DFT results

formula & system & method & remark & barrier for the reverse step, starting from the adsorbed products [eV] \\
\hline
Si(100)-(2×1):Cl with one Cl on each dimer atom & etch step (*Si)GeCl3 + Cl(g) → *Si• + GeCl4(g) (Cl• breaking the last Ge-Si back bond, from the Ge side; once the site has reacted with 2 Cl2; Ge in place of the reacting Si atom), simulation cell with a 1.18 nm² cross-section parallel to the surface & rev-vdW-DF2//r²SCAN+rVV10 & r2SCAN+rVV10 missed its lab check on barriers; a lower path may exist; includes the strain of a crowded layer; its electronic state is in doubt; semilocal DFT tends to lower or remove radicals' barriers & 3.68 \\